{"compound": "FeSi-type SnRh", "system": "+1% uniaxial strain along [110]", "method": "DFT (LDA)", "energy relative to the unstrained cell [meV/atom]": 0.848, "uniaxial stress, positive in tension [GPa]": 1.696}
{"compound": "PdTa₂Se₆", "system": "free-standing 2D crystal, +0.8% uniaxial strain in its plane, at right angles to a shortest lattice vector", "method": "MACE-MPA-0 (machine-learned potential)", "energy relative to the unstrained cell [meV/atom]": 0.556, "uniaxial stress, positive in tension [N/m]": 0.616}
{"compound": "Zn₁₀CdCa", "space_group": "P6/mmm, hexagonal", "system": "+2.4% uniaxial strain along [11-20]", "method": "DFT-PBE", "remark": "doubtful", "energy relative to the unstrained cell [meV/atom]": 0.191}
{"compound": "Pb₆SSe₃Te₂", "space_group": "Pm, monoclinic", "system": "-1.5% uniaxial strain along [001]", "method": "DFT-PBEsol", "energy relative to the unstrained cell [meV/atom]": 0.931, "uniaxial stress, positive in tension [GPa]": -0.654}
{"compound": "zinc-blende InP", "space_group": "F-43m", "system": "-3% uniaxial strain along [110], other dimensions held", "method": "DFT-PBE", "energy relative to the unstrained cell [meV/atom]": 8.453, "uniaxial stress, positive in tension [GPa]": -3.471}
{"compound": "21R-carborundum", "space_group": "R3m, rhombohedral", "system": "+4.5% uniaxial strain along [0001]", "method": "PET-MAD-S 1.6+D3(BJ) (machine-learned potential)", "energy relative to the unstrained cell [meV/atom]": 30.52, "uniaxial stress, positive in tension [GPa]": 20.97}
{"compound": "Si11GeN16", "space_group": "P1", "system": "+1% uniaxial strain along [001]", "method": "DFT-r2SCAN", "energy relative to the unstrained cell [meV/atom]": 1.084, "uniaxial stress, positive in tension [GPa]": 3.569}
{"compound": "SnZrSr₂O₆", "space_group": "I4/m, tetragonal", "system": "-1% biaxial strain in the (110) plane", "method": "DFT-PBE", "energy relative to the unstrained cell [meV/atom]": 2.790, "mean in-plane stress, positive in tension [GPa]": -3.196}